Simulation summary

[LAK on r2SCAN geometries] amorphous InGaZnO4 (cooled at 3 K/ps), In atom (bonded to 6 O; 3.00 Å from the defect) at an O vacancy holding two H (charge +2; as one H on metal and a hydroxyl; the missing O was bonded to 2 In, 1 Ga and 1 Zn; nearest metals Ga at 1.9 Å, Zn at 2.1 Å, In at 2.3 Å, In at 2.5 Å and Zn at 3.3 Å) (remark: such values missed their lab check, which had only other elements; a learned potential made the glass): ¹¹⁵In C_Q = 241 MHz
[r2SCAN+rVV10] methyl-functionalized amorphous SiO₂ (model of SiOCH) with 2.8 Si-CH₃/nm² and 1.4 OH/nm², reaction OH* + Hthd → thd* + H2O (Hthd = 2,2,6,6-tetramethyl-3,5-heptanedione (enol)), A = 1.45 nm² per cell (remark: one patch of a glass that a learned potential made; the slab may have a lower form): lower bound on the saddle-point imaginary frequency = 41 cm^-1, ZPE correction to the transition-state energy, relative to the separated reactants = 0.07 eV
[CCSD(T) with measured sublimation enthalpies] the reaction Mo(CH2CHCH2)Cp(CO)2(g) + 3/2 (CH3)2NNH2(g) → Mo(s) + 13/6 CH3CHCH2(g) + 3/2 CH3NCH2(g) + 3/2 HCN(g) + 2 CO(g): ΔH(298 K) of reaction = 1.51 eV
[optB88-vdW//r2SCAN+rVV10] amorphous HfO2 with 6.7 OH per nm², reaction MoO2Cl2 → MoO2Cl* + Cl* at a full inhibitor layer of butanethiol (bound by BuSH + OH* → C4H9S* + H2O; 3.3 per nm²), 1.19 nm² cell (remark: not checked against measurements; from a constrained structure, not a true saddle; one patch of a glass that a learned potential made): apparent barrier (transition state vs. separated reactants) = -0.67 eV, barrier height measured from the adsorbed state = 0.57 eV, shift of the transition-state energy by the inhibitor, inhibited less uninhibited surface, each at its best site = 0.85 eV
[rev-vdW-DF2] BH₂Cl on the (0001) surface of ruthenium (remark: this method missed its lab check on binding energies): Gibbs adsorption energy within the harmonic approximation at 200 °C and 10 Pa = -1.38 eV, Gibbs adsorption energy within the harmonic approximation at 300 °C and 10 Pa = -1.12 eV, Gibbs adsorption energy within the harmonic approximation at 400 °C and 10 Pa = -0.86 eV
[r2SCAN-D4/SMD//B3LYP-D4] Si–O bond cleavage in Si(OSiH₃)(OH)₂-OSiH₃ (a cluster model of SiO₂) by HCl in aqueous solution, 3 additional explicit water molecules, 1 M preassociated etchant, associative pathway (remark: this method missed its lab check; in ωB97M-V/SMD it lies below a neighboring minimum, so is no barrier from that side): first transition-state Gibbs energy referenced to infinitely separated reactants (silicon–chlorine bond formation and 2 hydrogen transfers, 25 °C) = 84.0 kJ mol⁻¹
[transition-state theory on rev-vdW-DF2//r2SCAN+rVV10] amorphous Al₂O₃ with 7.2 OH per 100 Å² of surface, reaction [C4H12NSi]* + Mo(cht)(CO)3 → [C4H12NSi]Mo(cht)(CO)2* + CO (Mo(cht)(CO)3 = tricarbonyl(cycloheptatriene)molybdenum) at a full inhibitor layer of bis(dimethylamino)dimethylsilane (bound by SiMe2(NMe2)2 + H* → SiC4H12N* + C2H7N; 1.8 per nm²), 1.11 nm² supercell, gas pressure 10 Pa (remark: not checked against measurements; a spectator ligand has slipped on or left its metal; an unconfirmed saddle; one patch of a glass that a learned potential made; the slab has a lower form; with estimated vibrations): log10 of the net rate per site in s⁻¹ at 150 °C, ignoring competing reactions = -18.3, log10 of the net rate per site in s⁻¹ at 250 °C, ignoring competing reactions = -15.3, log10 of the net rate per site in s⁻¹ at 350 °C, ignoring competing reactions = -13.1
[r2SCAN ΔSCF on r2SCAN+rVV10 geometries] 2×1-reconstructed Si(100) slab with both atoms of every dimer singly Cl-terminated, Hf atom (in Br3Hf; bonded to 3 Br, and to Cl of the surface) of reacted HfBr4 (split into Br3ClHf (with Cl from the slab, with no bond to the surface) and Br (on Si)), coverage = 0.85/nm2 (remark: not checked against measurements; other products may be lower; less sure for a transition metal in a compound): Hf 4f7/2 BE shift from Hf with 4 bonded Br neighbors in HfBr₄ vapor = -0.97 eV, initial-state Hf 4f7/2 chemical shift referenced to Hf bonded to 4 Br atoms in the free HfBr₄ molecule = -0.05 eV, screening contribution to the Hf 4f7/2 binding energy shift with respect to Hf bound to 4 Br atoms in gaseous HfBr₄ = -0.92 eV